Simulation summary

crystal  symmetry  system  functional  remark  energy of substitution [eV]
ordered In$_{0.5}$Al$_{0.5}$Sb  R3m, No. 160  Ge$_\text{Al}$ center, 1 in every 7 substituted  DFT (LDA)  -  1.12
TaNbC  P3m1, No. 156  B$_\text{C}$ center, 1 in every 9 substituted  SevenNet-l3i5 (machine-learned potential)  -  0.60
ordered Si$_{0.5}$Ge$_{0.5}$  I$\bar{4}$m2, No. 119  C$_\text{Ge}$ center (next to 2 Ge and 2 Si), 1-in-15 doping, with -0.8% equibiaxial strain parallel to (001)  DFT-PBEsol  -  1.44
Ta3Nb5N8  Pm  Bi substituting for Nb (site 1 of 5), 1 in 10  optB88-vdW  doubtful: it includes the strain energy of another functional's geometry  6.17
Nb$_{3}$B$_{2}$  P4/mbm, No. 127  W$_\text{Nb}$ center (6-fold site), 1 in every 18 substituted  SevenNet-l3i5 (machine-learned potential)  -  0.70
1T-CrTe2  P-3m1  Br substituting for Te, 1 in 18  PET-OMat-S (machine-learned potential)  doubtful: it includes the strain energy of another functional's geometry  -0.81
Ga$_{4}$Al$_{3}$As$_{7}$  P1, No. 1  Te$_\text{As}$ center (site 6 of 7), 1 in every 14 substituted  DFT-PBEsol  doubtful: it includes the strain energy of another functional's geometry  1.00
Ga$_{4}$Al$_{4}$P$_{3}$As$_{5}$  Pm, No. 6  Cd$_\text{Ga}$ center (site 4 of 4), 1 in every 8 substituted  DFT-r2SCAN  -  1.40